Simulation summary

DFT-r2SCAN gives Ca2N4SrW (space group #31) (T/K = 600) a frequency at 50% cumulative lattice thermal conductivity of 49 cm^-1 and a frequency at 90% cumulative lattice thermal conductivity of 154 cm^-1.
r2SCAN+U predicts that R-manganese(IV) oxide (T/K = 300) has a frequency at 50% cumulative lattice thermal conductivity of 128 cm^-1 and a frequency at 90% cumulative lattice thermal conductivity of 278 cm^-1.
DFT-r2SCAN predicts that BeCdSe2 (space group #8) (T/K = 600) has a frequency at 50% cumulative lattice thermal conductivity of 33 cm^-1 and a frequency at 90% cumulative lattice thermal conductivity of 111 cm^-1.
r2SCAN+U gives CrGaO6W (space group #102) (T/K = 300) a frequency at 50% cumulative lattice thermal conductivity of 65 cm^-1 and a frequency at 90% cumulative lattice thermal conductivity of 190 cm^-1.